| compound | system | method | remark | result |
|---|---|---|---|---|
| bare W(110) slab | reaction C8H20NSi* → CH2* + C7H18NSi* at a full inhibitor layer of (tert-butyl)(dimethylamino)dimethylsilane (bound by SiMe2(tBu)(NMe2) → SiC8H20N* + ½ H2; 2.0 per nm²), 1.48 nm² supercell | transition-state theory on r2SCAN+rVV10 | this method missed its lab check on layers' densities and losses; with estimated vibrations | Arrhenius activation energy E$_a$,f of the forward step, T = 250 °C 0.35 eV; log10(A/s⁻¹) for the forward reaction at 250 °C 13.1; decadic logarithm of the rate constant for the forward step in s⁻¹ at 250 °C 9.7; log10 of the site-normalized forward reaction rate in s⁻¹ at 250 °C, treating the reaction as irreversible 9.7 |
| wurtzite CoO(0001) with 5.7 bridging OH per nm² (a model of cobalt's native oxide) | reaction C2H5O* → C2H4O + H* at a full inhibitor layer of ethanol (bound by EtOH + OH* → C2H5O* + H2O; 5.7 per nm²), 1.40 nm² cell | transition-state theory on HSE06-D3(BJ)//r2SCAN+rVV10 | r2SCAN+rVV10 missed its lab check on layers' densities and losses; an unconfirmed saddle; the saddle may be that of another motion; with estimated vibrations | Arrhenius activation energy E$_a$,f of the forward step, T = 250 °C 1.30 eV; decadic logarithm of the rate constant for the forward step in s⁻¹ at 250 °C 0.9; common logarithm of the rate coefficient for the reverse process (per second) at 250 °C 11.1 |
| disordered RuO2 layer on Ru(0001), with 3.8 OH per nm² (a model of ruthenium's native oxide) | reaction C5H7O2* + H* → Hacac at a full inhibitor layer of acetylacetone (enol) (bound by Hacac + OH* → C5H7O2* + H2O; 2.5 per nm²), 1.57 nm² cell | transition-state theory on r2SCAN+rVV10 | this method missed its lab check on layers' densities and losses; a higher saddle may lie on the way; a structure isn't fully relaxed; its electronic state is in doubt; one patch of a glass that a learned potential made; other bonds change too | Arrhenius activation energy E$_a$,f of the forward step, T = 250 °C 2.17 eV; log10(A/s⁻¹) for the forward reaction at 250 °C 14.2; decadic logarithm of the rate constant for the forward step in s⁻¹ at 250 °C -6.7; common logarithm of the rate coefficient for the reverse process (per second) at 250 °C 8.4 |
| bare Ru(0001) slab | reaction C7H18NSi* → CH2* + C6H16NSi* at a full inhibitor layer of (diethylamino)trimethylsilane (bound by SiMe3(NEt2) → SiC7H18N* + ½ H2; 1.9 per nm²), 1.57 nm² supercell | transition-state theory on optB88-vdW//r2SCAN+rVV10 | r2SCAN+rVV10 missed its lab check on layers' densities and losses; with estimated vibrations | Arrhenius activation energy E$_a$,f of the forward step, T = 250 °C 0.33 eV; decadic logarithm of the rate constant for the forward step in s⁻¹ at 250 °C 9.7; log10 of the site-normalized forward reaction rate in s⁻¹ at 250 °C, treating the reaction as irreversible 9.7 |
| bare Cu(111) slab | reaction C3H7O* → C3H6O + H* at a full inhibitor layer of isopropanol (bound by iPrOH → C3H7O* + ½ H2; 3.4 per nm²), 1.48 nm² supercell | transition-state theory on optB88-vdW//r2SCAN+rVV10 | r2SCAN+rVV10 missed its lab check on layers' densities and losses | Arrhenius activation energy E$_a$,f of the forward step, T = 250 °C 1.01 eV; decadic logarithm of the rate constant for the forward step in s⁻¹ at 250 °C 4.0; common logarithm of the rate coefficient for the reverse process (per second) at 250 °C 5.2; Arrhenius desorption energy E$_{des}$ of the gaseous product, T = 250 °C 0.44 eV; log10 k$_{des}$ (k$_{des}$ in s⁻¹) for the gaseous product at 250 °C 11.4 |
| bare Co(0001) slab | reaction C4H10O3P* → C4H10O2P* + O* at a full inhibitor layer of butylphosphonic acid (bound by BuPO3H2 → PC4H10O3* + ½ H2; 5.4 per nm²), 1.47 nm² supercell | transition-state theory on optB88-vdW//r2SCAN+rVV10 | r2SCAN+rVV10 missed its lab check on layers' densities and losses; with estimated vibrations | Arrhenius activation energy E$_a$,f of the forward step, T = 250 °C 1.53 eV; decadic logarithm of the rate constant for the forward step in s⁻¹ at 250 °C -1.4; log10 of the site-normalized forward reaction rate in s⁻¹ at 250 °C, treating the reaction as irreversible -1.4 |
| clean TiN(100) | reaction C2H5S* → C2H5* + S* at a full inhibitor layer of diethyl sulfide (bound by Et2S → C2H5S* + C2H5*; 2.2 per nm²), 1.78 nm² supercell | transition-state theory on optB88-vdW//r2SCAN+rVV10 | r2SCAN+rVV10 missed its lab check on layers' densities and losses; the reference surface relaxed to a lower form; with estimated vibrations | Arrhenius activation energy E$_a$,f of the forward step, T = 250 °C 1.57 eV; decadic logarithm of the rate constant for the forward step in s⁻¹ at 250 °C -1.6; log10 of the site-normalized forward reaction rate in s⁻¹ at 250 °C, treating the reaction as irreversible -1.6 |
| bare amorphous HfO2 | reaction C4H9S* → C4H8 + S* + H* at a full inhibitor layer of butanethiol (bound by BuSH → C4H9S* + H*; 0.8 per nm²), 1.19 nm² cell | transition-state theory on ωB97M-V//r2SCAN+rVV10 | r2SCAN+rVV10 missed its lab check on layers' densities and losses; one patch of a glass that a learned potential made | Arrhenius activation energy E$_a$,f of the forward step, T = 250 °C 2.70 eV; decadic logarithm of the rate constant for the forward step in s⁻¹ at 250 °C -12.5; common logarithm of the rate coefficient for the reverse process (per second) at 250 °C -7.9; Arrhenius desorption energy E$_{des}$ of the gaseous product, T = 250 °C 0.49 eV; log10 k$_{des}$ (k$_{des}$ in s⁻¹) for the gaseous product at 250 °C 11.6 |
| bare cubic TaN(100), distorted | reaction C2H3O2* → CH3* + CO2 at a full inhibitor layer of acetic acid (bound by AcOH → C2H3O2* + ½ H2; 5.2 per nm²), 1.54 nm² cell | transition-state theory on rev-vdW-DF2//r2SCAN+rVV10 | r2SCAN+rVV10 missed its lab check on layers' densities and losses; a higher saddle may lie on the way; the ideal slab's distortion is peculiar to this cell; with estimated vibrations | Arrhenius activation energy E$_a$,f of the forward step, T = 250 °C 2.64 eV; decadic logarithm of the rate constant for the forward step in s⁻¹ at 250 °C -11.9; common logarithm of the rate coefficient for the reverse process (per second) at 250 °C 7.1 |